{"compound": "a-In-Ga-O (cation ratio In:Ga = 1:1)", "system": "Ga atom (neighbours O at 1.82, 1.84, 1.86 and 1.89 Å; nearest metal Ga at 2.82 Å; 2.3 Å from the defect) at interstitial H (charge 0; as H on metal; nearest metals In at 1.9 Å, Ga at 2.3 Å, In at 2.5 Å, Ga at 2.9 Å and In at 3.1 Å)", "method": "HSE06 on r²SCAN geometries", "remark": "a learned potential made the glass; the structure isn't a minimum in HSE06; this method's Ga and In couplings were 30 to 70% too small in two measured radicals; the isotropic part lacks core polarization; this form is never the stable one in HSE06", "⁶⁹Ga Fermi-contact hyperfine constant [MHz]": -58.7, "smallest-magnitude principal value of the ⁶⁹Ga hyperfine tensor [MHz]": -57.1, "principal ⁶⁹Ga HFCC (middle in magnitude) [MHz]": -58.2, "principal ⁶⁹Ga HFCC (largest in magnitude) [MHz]": -60.8}
{"compound": "amorphous In-Ga-Zn oxide (In:Ga:Zn = 1:2:1)", "system": "Ga atom (neighbours O at 1.84, 1.91 and 1.96 Å; nearest metal Zn at 2.84 Å; 1.71 Å from the defect) with the most spin in its sphere at an O vacancy (charge +1; the missing O was bonded to 1 In and 2 Ga; nearest metals Ga at 1.7 Å, In at 2.7 Å, Ga at 2.9 Å, Ga at 3.0 Å and Zn at 3.1 Å)", "method": "DFT (r2SCAN)", "remark": "not checked against measurements; a learned potential made the glass; this method's Ga and In couplings were 30 to 70% too small in two measured radicals; the isotropic part lacks core polarization; this form is never the stable one in HSE06", "⁶⁹Ga Fermi-contact hyperfine constant [MHz]": 3565, "smallest-magnitude principal value of the ⁶⁹Ga hyperfine tensor [MHz]": 3485, "principal ⁶⁹Ga HFCC (middle in magnitude) [MHz]": 3486, "principal ⁶⁹Ga HFCC (largest in magnitude) [MHz]": 3723}
{"compound": "a-In-Ga-O (cation ratio In:Ga = 1:2)", "system": "Ga atom (neighbours O at 1.81, 1.85 and 1.89 Å; nearest metal Ga at 2.86 Å; 1.91 Å from the defect) with the most spin in its sphere at an O vacancy (charge +1; the missing O was bonded to 2 In and 1 Ga; nearest metals Ga at 1.9 Å, In at 2.1 Å, In at 2.7 Å, Ga at 3.5 Å and Ga at 3.5 Å)", "method": "HSE06 on r²SCAN geometries", "remark": "not checked against measurements; a learned potential made the glass; this method's Ga and In couplings were 30 to 70% too small in two measured radicals; the isotropic part lacks core polarization; this form is never the stable one in HSE06", "⁶⁹Ga Fermi-contact hyperfine constant [MHz]": 1228, "smallest-magnitude principal value of the ⁶⁹Ga hyperfine tensor [MHz]": 1166, "principal ⁶⁹Ga HFCC (middle in magnitude) [MHz]": 1168, "principal ⁶⁹Ga HFCC (largest in magnitude) [MHz]": 1350}
{"compound": "amorphous InGaZnO4", "system": "Ga atom (neighbours O at 1.81, 1.81, 1.86 and 1.88 Å; nearest metal Ga at 2.85 Å; 2.46 Å from the defect) at interstitial H (charge 0; as H on metal; nearest metals Zn at 2.0 Å, Ga at 2.5 Å, Zn at 2.6 Å, Ga at 2.8 Å and Ga at 3.2 Å)", "method": "LAK on r²SCAN geometries", "remark": "a learned potential made the glass; the structure isn't a minimum in HSE06; the isotropic part lacks core polarization; this form is never the stable one in HSE06", "⁶⁹Ga Fermi-contact hyperfine constant [MHz]": -53.9, "smallest-magnitude principal value of the ⁶⁹Ga hyperfine tensor [MHz]": -50.7, "principal ⁶⁹Ga HFCC (middle in magnitude) [MHz]": -55.4, "principal ⁶⁹Ga HFCC (largest in magnitude) [MHz]": -55.7}
{"compound": "a-Ga-Zn-O (cation ratio Ga:Zn = 1:1)", "system": "Ga atom (neighbours O at 1.83, 1.85, 1.85 and 1.86 Å; nearest metal Zn at 3.05 Å; 4.88 Å from the defect) at an O vacancy (charge +1; the missing O was bonded to 3 Ga; nearest metals Ga at 1.8 Å, Ga at 2.0 Å, Ga at 2.1 Å, Zn at 3.3 Å and Zn at 3.6 Å)", "method": "LAK on r²SCAN geometries", "remark": "not checked against measurements; a learned potential made the glass; the isotropic part lacks core polarization; this form is never the stable one in HSE06", "⁶⁹Ga Fermi-contact hyperfine constant [MHz]": 48.6, "smallest-magnitude principal value of the ⁶⁹Ga hyperfine tensor [MHz]": 45.2, "principal ⁶⁹Ga HFCC (middle in magnitude) [MHz]": 45.8, "principal ⁶⁹Ga HFCC (largest in magnitude) [MHz]": 54.7}
{"compound": "amorphous In-Ga-Zn oxide (In:Ga:Zn = 1:3:6)", "system": "Ga atom (neighbours O at 1.85, 1.88, 1.92, 1.98 and 2.04 Å; nearest metal Zn at 2.78 Å; 4.06 Å from the defect) at an O vacancy (charge +1; the missing O was bonded to 2 Ga and 1 Zn; nearest metals Ga at 1.7 Å, Ga at 1.8 Å, Zn at 2.6 Å, Zn at 3.2 Å and Ga at 3.3 Å)", "method": "HSE06 on r²SCAN geometries", "remark": "not checked against measurements; a learned potential made the glass; this method's Ga and In couplings were 30 to 70% too small in two measured radicals; the isotropic part lacks core polarization; this form is never the stable one in HSE06", "⁶⁹Ga Fermi-contact hyperfine constant [MHz]": -16.2, "smallest-magnitude principal value of the ⁶⁹Ga hyperfine tensor [MHz]": -15.8, "principal ⁶⁹Ga HFCC (middle in magnitude) [MHz]": -16.3, "principal ⁶⁹Ga HFCC (largest in magnitude) [MHz]": -16.7}
{"compound": "amorphous Ga2O3", "system": "Ga atom (neighbours O at 1.87, 1.89, 1.92, 1.94 and 2.06 Å; nearest metal Ga at 2.89 Å; 4.52 Å from the defect) at an O vacancy (charge +1; the missing O was bonded to 2 Ga; nearest metals Ga at 1.9 Å, Ga at 2.9 Å, Ga at 3.1 Å, Ga at 3.4 Å and Ga at 3.5 Å)", "method": "HSE06 on r²SCAN geometries", "remark": "not checked against measurements; a learned potential made the glass; this method's Ga and In couplings were 30 to 70% too small in two measured radicals; the isotropic part lacks core polarization; this form is never the stable one in HSE06", "⁶⁹Ga Fermi-contact hyperfine constant [MHz]": 30.4, "smallest-magnitude principal value of the ⁶⁹Ga hyperfine tensor [MHz]": 29.3, "principal ⁶⁹Ga HFCC (middle in magnitude) [MHz]": 29.9, "principal ⁶⁹Ga HFCC (largest in magnitude) [MHz]": 32.0}
{"compound": "a-In-Ga-O (cation ratio In:Ga = 1:5)", "system": "Ga atom (neighbours O at 1.87, 1.87 and 1.89 Å; nearest metal Ga at 3.19 Å; 1.9 Å from the defect) with the most spin in its sphere at an O vacancy (charge +1; the missing O was bonded to 1 In and 3 Ga; nearest metals Ga at 1.9 Å, Ga at 2.2 Å, Ga at 2.3 Å, In at 2.5 Å and Ga at 3.4 Å)", "method": "DFT (r2SCAN)", "remark": "not checked against measurements; a learned potential made the glass; this method's Ga and In couplings were 30 to 70% too small in two measured radicals; the isotropic part lacks core polarization; this form is never the stable one in HSE06", "⁶⁹Ga Fermi-contact hyperfine constant [MHz]": 2196, "smallest-magnitude principal value of the ⁶⁹Ga hyperfine tensor [MHz]": 2140, "principal ⁶⁹Ga HFCC (middle in magnitude) [MHz]": 2142, "principal ⁶⁹Ga HFCC (largest in magnitude) [MHz]": 2306}
{"compound": "a-Ga-Zn-O (cation ratio Ga:Zn = 2:1)", "system": "Ga atom (neighbours O at 1.81, 1.82, 1.84 and 1.87 Å; nearest metal Ga at 3.04 Å; 6.08 Å from the defect) at an O vacancy holding one H (charge 0; as H on metal; the missing O was bonded to 3 Ga; nearest metals Ga at 1.5 Å, Ga at 2.0 Å, Ga at 2.7 Å, Zn at 2.8 Å and Zn at 3.4 Å)", "method": "HSE06 on r²SCAN geometries", "remark": "not checked against measurements; a learned potential made the glass; this method's Ga and In couplings were 30 to 70% too small in two measured radicals; the isotropic part lacks core polarization; this form is never the stable one in HSE06", "⁶⁹Ga Fermi-contact hyperfine constant [MHz]": 75.8, "smallest-magnitude principal value of the ⁶⁹Ga hyperfine tensor [MHz]": 72.4, "principal ⁶⁹Ga HFCC (middle in magnitude) [MHz]": 73.0, "principal ⁶⁹Ga HFCC (largest in magnitude) [MHz]": 82.0}
{"compound": "amorphous indium gallium zinc oxide with an atomic ratio of In:Ga:Zn = 1:3:2", "system": "Ga atom (neighbours O at 1.81, 1.85 and 1.87 Å; H at 1.84 Å; nearest metal Zn at 2.83 Å; 1.79 Å from the defect) at an O vacancy holding one H (charge 0; as H on metal; the missing O was bonded to 2 Ga and 1 Zn; nearest metals Ga at 1.8 Å, Ga at 1.9 Å, Zn at 2.6 Å, Ga at 3.5 Å and Zn at 3.6 Å)", "method": "LAK on r²SCAN geometries", "remark": "not checked against measurements; a learned potential made the glass; the isotropic part lacks core polarization; this form is never the stable one in HSE06", "⁶⁹Ga Fermi-contact hyperfine constant [MHz]": 801, "smallest-magnitude principal value of the ⁶⁹Ga hyperfine tensor [MHz]": 762, "principal ⁶⁹Ga HFCC (middle in magnitude) [MHz]": 764, "principal ⁶⁹Ga HFCC (largest in magnitude) [MHz]": 875}
{"compound": "amorphous indium gallium zinc oxide with an atomic ratio of In:Ga:Zn = 10:1:1", "system": "Ga atom (neighbours O at 1.81, 1.85, 1.85 and 1.92 Å; nearest metal Zn at 2.75 Å; 3.08 Å from the defect) at interstitial H (charge 0; as H on metal; nearest metals Zn at 1.8 Å, In at 2.4 Å, Ga at 2.7 Å, In at 3.0 Å and Ga at 3.1 Å)", "method": "LAK on r²SCAN geometries", "remark": "a learned potential made the glass; the isotropic part lacks core polarization; this form is never the stable one in HSE06", "⁶⁹Ga Fermi-contact hyperfine constant [MHz]": -46.0, "smallest-magnitude principal value of the ⁶⁹Ga hyperfine tensor [MHz]": -44.0, "principal ⁶⁹Ga HFCC (middle in magnitude) [MHz]": -46.5, "principal ⁶⁹Ga HFCC (largest in magnitude) [MHz]": -47.4}
{"compound": "a-In-Ga-O (cation ratio In:Ga = 2:1)", "system": "Ga atom (neighbours O at 1.82, 1.86 and 1.96 Å; nearest metal In at 2.84 Å; 2.68 Å from the defect) with the most spin in its sphere at an O vacancy holding one H (charge 0; as H on metal; the missing O was bonded to 2 In and 1 Ga; nearest metals In at 1.9 Å, In at 2.0 Å, Ga at 2.7 Å, In at 3.4 Å and In at 3.6 Å)", "method": "HSE06 on r²SCAN geometries", "remark": "not checked against measurements; a learned potential made the glass; it may ionize in a larger cell; this method's Ga and In couplings were 30 to 70% too small in two measured radicals; the isotropic part lacks core polarization; this form is never the stable one in HSE06", "⁶⁹Ga Fermi-contact hyperfine constant [MHz]": 2235, "smallest-magnitude principal value of the ⁶⁹Ga hyperfine tensor [MHz]": 2156, "principal ⁶⁹Ga HFCC (middle in magnitude) [MHz]": 2157, "principal ⁶⁹Ga HFCC (largest in magnitude) [MHz]": 2393}
{"compound": "a-Ga-Zn-O (cation ratio Ga:Zn = 5:1)", "system": "Ga atom (neighbours O at 1.82, 1.86, 1.87 and 1.95 Å; nearest metal Ga at 2.98 Å; 4.5 Å from the defect) at an O vacancy holding one H (charge 0; as H on metal; the missing O was bonded to 3 Ga; nearest metals Ga at 1.5 Å, Ga at 1.8 Å, Ga at 2.1 Å, Ga at 3.2 Å and Ga at 3.7 Å)", "method": "DFT (r2SCAN)", "remark": "not checked against measurements; a learned potential made the glass; this method's Ga and In couplings were 30 to 70% too small in two measured radicals; the isotropic part lacks core polarization; this form is never the stable one in HSE06", "⁶⁹Ga Fermi-contact hyperfine constant [MHz]": 63.4, "smallest-magnitude principal value of the ⁶⁹Ga hyperfine tensor [MHz]": 60.7, "principal ⁶⁹Ga HFCC (middle in magnitude) [MHz]": 61.3, "principal ⁶⁹Ga HFCC (largest in magnitude) [MHz]": 68.3}
{"compound": "a-Ga-Zn-O (cation ratio Ga:Zn = 1:5)", "system": "Ga atom (neighbours O at 1.82, 1.85, 1.90 and 1.92 Å; nearest metal Zn at 2.82 Å; 4.59 Å from the defect) at an O vacancy holding one H (charge 0; as H on metal; the missing O was bonded to 4 Zn; nearest metals Zn at 1.9 Å, Zn at 1.9 Å, Zn at 1.9 Å, Zn at 2.7 Å and Zn at 2.9 Å)", "method": "DFT (r2SCAN)", "remark": "not checked against measurements; a learned potential made the glass; it may ionize in a larger cell; this method's Ga and In couplings were 30 to 70% too small in two measured radicals; the isotropic part lacks core polarization; this form is never the stable one in HSE06", "⁶⁹Ga Fermi-contact hyperfine constant [MHz]": 54.3, "smallest-magnitude principal value of the ⁶⁹Ga hyperfine tensor [MHz]": 52.8, "principal ⁶⁹Ga HFCC (middle in magnitude) [MHz]": 53.0, "principal ⁶⁹Ga HFCC (largest in magnitude) [MHz]": 57.0}
{"compound": "amorphous indium gallium zinc oxide with an atomic ratio of In:Ga:Zn = 1:1:2", "system": "Ga atom (neighbours O at 1.83, 1.84, 1.87 and 1.95 Å; nearest metal Zn at 2.81 Å; 4.54 Å from the defect) at an O vacancy (charge +1; the missing O was bonded to 1 In, 1 Ga and 2 Zn; nearest metals Ga at 1.9 Å, Zn at 1.9 Å, In at 2.1 Å, Zn at 2.4 Å and In at 3.3 Å)", "method": "DFT (r2SCAN)", "remark": "not checked against measurements; a learned potential made the glass; it may ionize in a larger cell; this method's Ga and In couplings were 30 to 70% too small in two measured radicals; the isotropic part lacks core polarization; this form is never the stable one in HSE06", "⁶⁹Ga Fermi-contact hyperfine constant [MHz]": 114, "smallest-magnitude principal value of the ⁶⁹Ga hyperfine tensor [MHz]": 111, "principal ⁶⁹Ga HFCC (middle in magnitude) [MHz]": 111, "principal ⁶⁹Ga HFCC (largest in magnitude) [MHz]": 119}
{"compound": "amorphous In-Ga-Zn oxide (In:Ga:Zn = 2:1:3)", "system": "Ga atom (neighbours O at 1.84, 1.86 and 1.86 Å; nearest metal Zn at 3.02 Å; 1.82 Å from the defect) with the most spin in its sphere at an O vacancy (charge +1; the missing O was bonded to 1 In, 1 Ga and 2 Zn; nearest metals Ga at 1.8 Å, Zn at 2.2 Å, Zn at 2.3 Å, In at 2.5 Å and Zn at 3.5 Å)", "method": "HSE06 on r²SCAN geometries", "remark": "not checked against measurements; a learned potential made the glass; this method's Ga and In couplings were 30 to 70% too small in two measured radicals; the isotropic part lacks core polarization; this form is never the stable one in HSE06", "⁶⁹Ga Fermi-contact hyperfine constant [MHz]": 1434, "smallest-magnitude principal value of the ⁶⁹Ga hyperfine tensor [MHz]": 1368, "principal ⁶⁹Ga HFCC (middle in magnitude) [MHz]": 1371, "principal ⁶⁹Ga HFCC (largest in magnitude) [MHz]": 1562}
{"compound": "amorphous In-Ga-Zn oxide (In:Ga:Zn = 1:1:4)", "system": "Ga atom (neighbours O at 1.87, 1.89, 1.91 and 1.94 Å; nearest metal Zn at 3.16 Å; 1.93 Å from the defect) at an O vacancy (charge +1; the missing O was bonded to 2 Ga and 2 Zn; nearest metals Ga at 1.8 Å, Ga at 1.9 Å, Zn at 2.5 Å, Zn at 2.7 Å and Zn at 3.3 Å)", "method": "HSE06 on r²SCAN geometries", "remark": "not checked against measurements; a learned potential made the glass; it may ionize in a larger cell; this method's Ga and In couplings were 30 to 70% too small in two measured radicals; the isotropic part lacks core polarization; this form is never the stable one in HSE06", "⁶⁹Ga Fermi-contact hyperfine constant [MHz]": 171, "smallest-magnitude principal value of the ⁶⁹Ga hyperfine tensor [MHz]": 163, "principal ⁶⁹Ga HFCC (middle in magnitude) [MHz]": 163, "principal ⁶⁹Ga HFCC (largest in magnitude) [MHz]": 187}
{"compound": "amorphous indium gallium zinc oxide with an atomic ratio of In:Ga:Zn = 1:4:1", "system": "Ga atom (neighbours O at 1.87, 1.88, 1.90, 2.01 and 2.21 Å; nearest metal Ga at 3.08 Å; 4.47 Å from the defect) at an O vacancy (charge +1; the missing O was bonded to 1 In and 2 Ga; nearest metals Ga at 1.8 Å, Ga at 2.0 Å, In at 3.1 Å, Ga at 3.2 Å and Zn at 3.3 Å)", "method": "HSE06 on r²SCAN geometries", "remark": "not checked against measurements; a learned potential made the glass; this method's Ga and In couplings were 30 to 70% too small in two measured radicals; the isotropic part lacks core polarization; this form is never the stable one in HSE06", "⁶⁹Ga Fermi-contact hyperfine constant [MHz]": 75.0, "smallest-magnitude principal value of the ⁶⁹Ga hyperfine tensor [MHz]": 73.0, "principal ⁶⁹Ga HFCC (middle in magnitude) [MHz]": 73.6, "principal ⁶⁹Ga HFCC (largest in magnitude) [MHz]": 78.6}
{"compound": "amorphous indium gallium zinc oxide with an atomic ratio of In:Ga:Zn = 3:2:1", "system": "metal with the most spin at an O vacancy (charge +1)", "method": "HSE06 on r²SCAN geometries", "remark": "not checked against measurements; a learned potential made the glass; this method's Ga and In couplings were 30 to 70% too small in two measured radicals; the isotropic part lacks core polarization; such forms are almost never the stable ones; some sites may ionize in a larger cell", "isotropic ⁶⁹Ga hyperfine coupling (mean over 9 sites where that is Ga) [MHz]": 1733, "isotropic ⁶⁹Ga hyperfine coupling (lowest of 9 sites where that is Ga) [MHz]": 770, "isotropic ⁶⁹Ga hyperfine coupling (highest of 9 sites where that is Ga) [MHz]": 3248, "scatter (1σ) of the isotropic ⁶⁹Ga hyperfine coupling (over 9 sites where that is Ga) [MHz]": 801}
{"compound": "amorphous indium gallium zinc oxide with an atomic ratio of In:Ga:Zn = 2:3:1", "system": "Ga atom (neighbours O at 1.80, 1.87 and 2.09 Å; nearest metal Zn at 3.10 Å; 1.73 Å from the defect) with the most spin in its sphere at an O vacancy (charge +1; the missing O was bonded to 1 In and 2 Ga; nearest metals Ga at 1.7 Å, In at 2.1 Å, Ga at 2.3 Å, Ga at 3.2 Å and Ga at 3.7 Å)", "method": "DFT (r2SCAN)", "remark": "not checked against measurements; a learned potential made the glass; this method's Ga and In couplings were 30 to 70% too small in two measured radicals; the isotropic part lacks core polarization; this form is never the stable one in HSE06", "⁶⁹Ga Fermi-contact hyperfine constant [MHz]": 2560, "smallest-magnitude principal value of the ⁶⁹Ga hyperfine tensor [MHz]": 2491, "principal ⁶⁹Ga HFCC (middle in magnitude) [MHz]": 2495, "principal ⁶⁹Ga HFCC (largest in magnitude) [MHz]": 2695}
{"compound": "amorphous indium gallium zinc oxide with an atomic ratio of In:Ga:Zn = 5:1:6", "system": "Ga atom (neighbours O at 1.87, 1.89 and 1.91 Å; nearest metal Zn at 3.18 Å; 1.8 Å from the defect) with the most spin in its sphere at an O vacancy (charge +1; the missing O was bonded to 1 In, 1 Ga and 1 Zn; nearest metals Ga at 1.8 Å, Zn at 2.1 Å, In at 2.4 Å, Zn at 3.3 Å and Zn at 3.8 Å)", "method": "HSE06 on r²SCAN geometries", "remark": "not checked against measurements; a learned potential made the glass; it may ionize in a larger cell; this method's Ga and In couplings were 30 to 70% too small in two measured radicals; the isotropic part lacks core polarization; this form is never the stable one in HSE06", "⁶⁹Ga Fermi-contact hyperfine constant [MHz]": 2420, "smallest-magnitude principal value of the ⁶⁹Ga hyperfine tensor [MHz]": 2353, "principal ⁶⁹Ga HFCC (middle in magnitude) [MHz]": 2356, "principal ⁶⁹Ga HFCC (largest in magnitude) [MHz]": 2552}
{"compound": "amorphous In-Ga-Zn oxide (In:Ga:Zn = 2:1:2)", "system": "Ga atom (neighbours O at 1.83, 1.85 and 1.88 Å; nearest metal Zn at 2.83 Å; 1.68 Å from the defect) with the most spin in its sphere at an O vacancy (charge +1; the missing O was bonded to 1 In, 1 Ga and 1 Zn; nearest metals Ga at 1.7 Å, Zn at 2.0 Å, In at 2.1 Å, In at 3.3 Å and Zn at 3.4 Å)", "method": "HSE06 on r²SCAN geometries", "remark": "not checked against measurements; a learned potential made the glass; the structure isn't a minimum in HSE06; this method's Ga and In couplings were 30 to 70% too small in two measured radicals; the isotropic part lacks core polarization; this form is never the stable one in HSE06", "⁶⁹Ga Fermi-contact hyperfine constant [MHz]": 1156, "smallest-magnitude principal value of the ⁶⁹Ga hyperfine tensor [MHz]": 1100, "principal ⁶⁹Ga HFCC (middle in magnitude) [MHz]": 1101, "principal ⁶⁹Ga HFCC (largest in magnitude) [MHz]": 1268}
{"compound": "a-Ga-Zn-O (cation ratio Ga:Zn = 1:2)", "system": "Ga atom (neighbours O at 1.87, 1.96, 2.00 and 2.21 Å; nearest metal Zn at 2.86 Å; 1.7 Å from the defect) with the most spin in its sphere at an O vacancy (charge +1; the missing O was bonded to 1 Ga and 2 Zn; nearest metals Ga at 1.7 Å, Zn at 1.9 Å, Zn at 2.3 Å, Ga at 3.0 Å and Ga at 3.5 Å)", "method": "DFT (r2SCAN)", "remark": "not checked against measurements; a learned potential made the glass; this method's Ga and In couplings were 30 to 70% too small in two measured radicals; the isotropic part lacks core polarization; this form is never the stable one in HSE06", "⁶⁹Ga Fermi-contact hyperfine constant [MHz]": 2022, "smallest-magnitude principal value of the ⁶⁹Ga hyperfine tensor [MHz]": 1968, "principal ⁶⁹Ga HFCC (middle in magnitude) [MHz]": 1971, "principal ⁶⁹Ga HFCC (largest in magnitude) [MHz]": 2126}
{"compound": "amorphous indium gallium zinc oxide with an atomic ratio of In:Ga:Zn = 3:1:2", "system": "Ga atom (neighbours O at 1.83, 1.85 and 1.86 Å; nearest metal Ga at 3.10 Å; 1.73 Å from the defect) with the most spin in its sphere at an O vacancy (charge +1; the missing O was bonded to 2 In and 1 Ga; nearest metals Ga at 1.7 Å, In at 2.1 Å, In at 2.4 Å, Ga at 3.4 Å and Zn at 3.5 Å)", "method": "DFT (r2SCAN)", "remark": "not checked against measurements; a learned potential made the glass; this method's Ga and In couplings were 30 to 70% too small in two measured radicals; the isotropic part lacks core polarization; this form is never the stable one in HSE06", "⁶⁹Ga Fermi-contact hyperfine constant [MHz]": 1740, "smallest-magnitude principal value of the ⁶⁹Ga hyperfine tensor [MHz]": 1678, "principal ⁶⁹Ga HFCC (middle in magnitude) [MHz]": 1680, "principal ⁶⁹Ga HFCC (largest in magnitude) [MHz]": 1860}